DFT results

Calculations on Fe5PtPd3Ni in P4mm with DFT (PBEsol) yield a magnetic moment per atom of 1.62 μ_B/atom.
Calculations on Ca2CrO4 in I4/mmm, No. 139 (magnetic moments reversed on every other (101) plane) with DFT (r2SCAN) yield a magnetic moment per atom of 0.00 μ_B/atom.